Simulation summary

undercoordinated Si atom with three C neighbours near the interface of 4H-SiC/SiO2 on the polar faces of the 4H-SiC, 0.8 Å into the 4H-SiC from interface 1, the Si face, (0001), of 4H-SiC against SiO2, total charge 0, reaction: Si-H → bare Si + H in a nearby bond by r2SCAN meta-GGA (remark: one path at one site in one model; the bonds that change differ from those named; the same calculation in HSE06 missed its lab check) => energy of the final state relative to the neutral passivated site alone 2.07 eV